Computed values

- amorphous In-Ga oxide (In:Ga = 1:5), Ga atom (with a share of the trapped electrons; neighbours O at 1.91, 1.99 and 2.03 Å; H at 1.72 Å; nearest metal In at 2.75 Å; 1.72 Å from the defect) at an O vacancy holding one H (charge -1; as H on metal; the missing O was bonded to 1 In and 2 Ga; nearest metals In at 1.9 Å, Ga at 2.0 Å, Ga at 2.8 Å, Ga at 3.5 Å and Ga at 3.6 Å): HSE06 on r²SCAN geometries (remark: such values missed their lab check; a learned potential made the glass; it may ionize in a larger cell; metals trap two of the electrons, and in HSE06 such forms are almost never as stable as charge +1) ⁷¹Ga quadrupolar coupling constant C_Q 16.2 MHz, EFG asymmetry parameter η 0.64
- amorphous Ga2O3, Ga atom (bonded to 4 O; 3.86 Å from the defect) at an O vacancy with one H 3.0 Å away (charge -1; as H on metal; the missing O was bonded to 3 Ga; the metals nearest to the vacant site are Ga at 1.5 Å, Ga at 1.8 Å, Ga at 2.3 Å, Ga at 3.2 Å and Ga at 3.5 Å): DFT-r2SCAN (remark: such values missed their lab check; a learned potential made the glass; metals trap two of the electrons) ⁷¹Ga quadrupolar coupling constant C_Q 26.3 MHz, EFG asymmetry parameter η 0.02
- amorphous gallium zinc oxide with an atomic Ga:Zn ratio of 1:2, Ga atom (bonded to 5 O; 3.54 Å from the defect) at an O vacancy (charge +2; the missing O was bonded to 1 Ga and 2 Zn; nearest metals Zn at 1.8 Å, Ga at 1.9 Å, Zn at 2.2 Å, Ga at 3.1 Å and Zn at 3.4 Å): DFT-r2SCAN (remark: such values missed their lab check; a learned potential made the glass; includes a lasting rearrangement of the glass; the sign means little, as η is near 1) ⁷¹Ga quadrupolar coupling constant C_Q 8.3 MHz, EFG asymmetry parameter η 0.93
- amorphous indium gallium oxide with an atomic In:Ga ratio of 1:2, Ga atom (bonded to 5 O; 3.64 Å from the defect) at interstitial H (charge -1; as H on metal; nearest metals Ga at 1.6 Å, In at 2.5 Å, Ga at 2.7 Å, Ga at 2.8 Å and In at 3.5 Å): LAK on r²SCAN geometries (remark: such values missed their lab check; a learned potential made the glass; usually not the lowest form at this charge; includes a lasting rearrangement of the glass) ⁷¹Ga quadrupolar coupling constant C_Q -24.8 MHz
- amorphous gallium zinc oxide with an atomic Ga:Zn ratio of 1:1, Ga atom (bonded to 4 O; 3.85 Å from the defect) at interstitial H (charge -1; as a hydroxyl; nearest metals Zn at 2.2 Å, Ga at 2.5 Å, Zn at 2.5 Å, Zn at 2.7 Å and Ga at 3.0 Å): LAK on r²SCAN geometries (remark: such values missed their lab check; a learned potential made the glass; metals trap two of the electrons) ⁷¹Ga quadrupolar coupling constant C_Q -14.2 MHz
- amorphous gallium zinc oxide with an atomic Ga:Zn ratio of 5:1, Ga atom (bonded to 4 O; to 5 O without the defect; 3.69 Å from the defect) at an O vacancy with one H 3.9 Å away (charge -1; as H on metal; the missing O was bonded to 2 Ga and 2 Zn; the metals nearest to the vacant site are Ga at 1.4 Å, Ga at 1.7 Å, Ga at 2.1 Å, Ga at 3.0 Å and Ga at 3.6 Å): HSE06 on r²SCAN geometries (remark: such values missed their lab check; a learned potential made the glass; metals trap two of the electrons) ⁷¹Ga quadrupolar coupling constant C_Q -19.1 MHz
- amorphous gallium zinc oxide with an atomic Ga:Zn ratio of 2:1, Ga atom (bonded to 4 O; 2.33 Å from the defect) at interstitial H (charge +1; as a hydroxyl; nearest metals Ga at 2.3 Å, Ga at 2.4 Å, Ga at 2.6 Å, Zn at 2.6 Å and Zn at 3.0 Å): LAK on r²SCAN geometries (remark: such values missed their lab check; a learned potential made the glass) ⁷¹Ga quadrupolar coupling constant C_Q 14.4 MHz
- amorphous indium gallium oxide with an atomic In:Ga ratio of 2:1, Ga atom (bonded to 5 O at 1.87 to 2.04 Å), quenched sample no. 6, free of defects: DFT-r2SCAN (remark: such values missed their lab check; a learned potential made the glass) ⁷¹Ga quadrupolar coupling constant C_Q 9.3 MHz, EFG asymmetry parameter η 0.85